Calculations on KIn2NpI6 (R3, #146) with r2SCAN+rVV10 yield a volume per atom of 45.8 Å³ per atom.

With r2SCAN+U, we obtain for SrCaMnTiO6 (Pma2, #28) a volume per atom of 11.2 Å³ per atom.

Calculations on ZrNiIrSn (F-43m) with r2SCAN meta-GGA yield a volume per atom of 16.6 Å³ per atom.

Calculations on C30H22Cl6N6Pd (P-1, #2) with r2SCAN+rVV10 yield a volume per atom of 11.3 Å³ per atom.

With r2SCAN meta-GGA, we obtain for YAgOS (Pcca) a volume per atom of 17.4 Å³ per atom.

Calculations on Nb5Pt (Cmmm, #65) with r2SCAN meta-GGA yield a volume per atom of 17.5 Å³ per atom.

Calculations on C24H32N6O2S4 (P-1, #2) with r2SCAN+rVV10 yield a volume per atom of 9.9 Å³ per atom.

Calculations on NaPtPb2 (Cmcm) with r2SCAN meta-GGA yield a volume per atom of 24.9 Å³ per atom.